Computed values

amorphous SiO₂ with a surface OH density of 4.1 nm⁻², band of the symmetric C-H stretch of CH2 bonded to C and N (2 modes per cell) at the reacting site before the step O-H* + (O)2Hf(NEtMe)2* → (O)3Hf(NEtMe)* + HNEtMe (earlier: Hf(NEtMe)4 binds at O-H and loses NEtMe as HNEtMe, then the grafted group loses NEtMe as HNEtMe to another O-H), cell area 1.5 nm² / PBEsol (remark: one small patch, and a learned potential made the glass) / mean bond distance of the stretching bonds 1.112 angstrom
(0001)-oriented β-Si₃N₄ with 6.0 NH₂ and 6.0 NH surface species per nm², band of the antisymmetric N-H stretch of NH2 bonded to Si (one mode per cell) at the reacting site before the step N-HfCl3* + N2H4 → N-HfCl2(NHNH2)* + HCl (earlier: HfCl4 binds at N-H and loses Cl as HCl), cell area 1.5 nm² / r2SCAN+rVV10 / mean bond distance of the stretching bonds 1.008 angstrom / longitudinal interatomic force constant (Cartesian IFC) of the bond 43.1 eV/Å²